Calculated properties

Q: What does DFT-PBE give for triclinic ordered In0.8Al0.1Ga0.1P0.6As0.4 in No. 1?
A: The mixing enthalpy with respect to Cm In4GaP3As2 and Cm In4AlP3As2 is 0.191 meV per atom.